optB88-vdW//r²SCAN+rVV10 predicts that the reaction MoOCl4 → MoOCl3* + Cl* at a full inhibitor layer of aniline (bound by aniline → C6H6N* + ½ H2; 2.7 per nm²) on bare W(110) surface (1.48 nm² surface unit cell) (remark: not checked against measurements) has a transition-state energy (relative to the separated reactants) of -0.22 eV, an activation barrier (from the adsorbed state) of 2.81 eV and a reaction energy (from the separated reactants to the adsorbed products) of -3.14 eV.
optB88-vdW//r²SCAN+rVV10 predicts that the reaction CCTBA → Co2(CO)5(C6H10)* + CO (CCTBA = dicobalt hexacarbonyl tert-butylacetylene) at a full inhibitor layer of (dimethylamino)trimethylsilane (bound by SiMe3(NMe2) + H* → SiC3H9* + C2H7N; 2.8 per nm²) on non-crystalline SiO₂ with 4.1 surface OH groups per square nanometer (1.45 nm² surface unit cell) (remark: not checked against measurements; from a constrained structure, not a true saddle; one patch of a glass that a learned potential made; the slab has a lower form) has a transition-state energy (relative to the separated reactants) of 3.17 eV, an activation barrier (from the adsorbed state) of 4.08 eV and a shift of the transition-state energy by the inhibitor (inhibited less uninhibited surface, each at its best site) of 2.91 eV.